{"compound": "ordered AlAs0.25P0.75", "space_group": "P-43m, #215", "method": "GFN1-xTB (tight binding)", "shear modulus (Hill average) [GPa]": 35.29, "Young's modulus (Hill average) [GPa]": 90.62, "highest zone-centre vibration of the computed cell [cm⁻¹]": 380.5, "energy of mixing from AlAs and AlP in the F-43m structure [meV/atom]": -21.69, "Poisson's ratio (Hill average)": 0.284, "Vickers hardness (empirical estimate) [GPa]": 5.328}
{"compound": "AlIn3Sb3As", "space_group": "R3m, #160", "method": "PBEsol", "density [g/cm³]": 5.342, "mean distance to the nearest neighbour [Å]": 2.640, "lattice constant a [Å]": 8.948, "lattice constant c [Å]": 10.91, "mean distance from As to its 4 nearest neighbours [Å]": 2.639, "mean distance from Sb to its 4 nearest neighbours [Å]": 2.772}
{"compound": "Hf2ZrS3Se3", "system": "neutral Se vacancy (next to 1 Hf and 2 Zr) in a sheet, 27-atom cell, from the pure elements", "method": "PBEsol", "formation energy [eV]": 2.88}
{"compound": "SnSSe", "space_group": "P3m1", "system": "neutral Se-on-Sn antisite (next to 6 Se), 36-atom cell", "method": "PBE+D3(BJ)", "mean outward shift of the defect site's first shell of neighbours [Å]": -0.034, "largest shift of a host atom [Å]": 0.039}
{"compound": "Ag2NiSn(100) surface", "space_group": "P4/nmm, #129", "system": "6.3 Å slab", "method": "LDA", "remark": "doubtful: it includes the strain energy of another functional's geometry", "surface energy [J/m2]": 1.29}
{"compound": "Mg2Zn2S3Se", "space_group": "P3m1, #156", "system": "neutral Se_{S} center (next to 3 Mg and 1 Zn), 32 atoms per supercell", "method": "optB88-vdW", "calculated widest gap near the Fermi level [eV]": 2.231, "calculated gap between filled and empty levels [eV]": 2.231}
{"compound": "La4Pt4BiSb3", "space_group": "P-43m, #215", "method": "PBEsol", "transverse speed of sound in a polycrystal [km/s]": 1.823, "elastic Debye temperature [K]": 205.5}
{"compound": "Sc2O3", "space_group": "P-3m1", "system": "(0001) surface, 5.5 Å film", "method": "PBE", "ionization potential [eV]": 7.06}